L10-ordered GaMn / r2SCAN / shear modulus μ: 67 GPa / Young modulus: 165 GPa
AlSiCN (space group Pmc21) / r2SCAN / mean atomic volume: 10.4 Å³ per atom
cesium hexafluorocobaltate(IV) (space group Fm-3m), (331) surface, spin polarization neglected / r2SCAN / work function φ: 7.07 eV
Tm2S3 (space group Ia-3) / HSE06 (remark: 4f levels left out) / calculated direct band gap: 3.19 eV
Al2Se4Sr (space group Cccm) / diffusion Monte Carlo on cohesion (with LDA's fixed nodes) / diffusion Monte Carlo cohesive energy: 4.23 eV/atom
ordered Mg0.5Cd0.5Te0.25Se0.75 (space group C2) / r2SCAN+rVV10 / mean atomic volume: 28.7 Å³ per atom
Mn3O7Zn(0001) surface (space group R-3) / r2SCAN / ionization potential (IP): 7.20 eV
Al3CaMg9 (space group C2/m) / r2SCAN / net magnetic moment μ: 0.00 μB per atom